Si (elemental silicon) [Fd-3m, no. 227], interstitial Ti at the perfect 60° dislocation, Burgers vector 1/2⟨110⟩, line along ⟨110⟩, glide plane (111), core structure: glide set, with a 5/7 ring and its core atoms paired along the line, one defect per 15.4 Å of line | r2SCAN (remark: this method missed its lab check; the clean dislocation would itself be charged) | segregation energy to the dislocation for charge state +1, sign chosen so that positive means attraction: 0.36 eV
SiC [P63mc], interstitial N at the Si core of the basal 90° Shockley partial, 4H polytype, Burgers vector 1/3⟨1-100⟩, line along ⟨11-20⟩, glide plane (0001), core structure: glide set, with the double-period reconstruction, one defect per 12.3 Å of line | r2SCAN (remark: this method missed its lab check in Si) | defect–dislocation binding energy at EF = EV + 0.48 eV, positive for attraction: 3.93 eV | defect–dislocation binding energy at EF = EV + 2.4 eV, positive for attraction: 2.99 eV
GaAs [F-43m], interstitial O at the As core of the Lomer edge dislocation, Burgers vector 1/2⟨110⟩, line along ⟨110⟩, glide plane (001), core structure: 5/7 ring, one defect per 16.0 Å of line | r2SCAN (remark: this method missed its lab check in Si; may be much too strong, as the cell's other dislocations add to the shear; includes the potential of a charged line, which depends on the cell; the crystal between the cell's cores is strongly sheared) | defect–dislocation binding energy at EF = EV + 0.24 eV, positive for attraction: 1.40 eV | defect–dislocation binding energy at EF = EV + 0.37 eV, positive for attraction: 1.57 eV